First-principles data

When a neutral In atom on Si's site in H-covered Si(001)-2×1 (2.36 nm² cell) is calculated with r2SCAN+rVV10, the Hirshfeld charge of the In atom (in the top atomic layer) is 0.18 e, the Hirshfeld charge of the In atom (in the second atomic layer) is 0.12 e, the Hirshfeld charge of the In atom (in the third atomic layer (between the dimer rows)) is 0.10 e, the Hirshfeld charge of the In atom (in the third atomic layer (under a dimer row)) is 0.10 e, the Hirshfeld charge of the In atom (in the fourth atomic layer (between the dimer rows)) is 0.09 e and the Hirshfeld charge of the In atom (in the fourth atomic layer (under a dimer row)) is 0.09 e.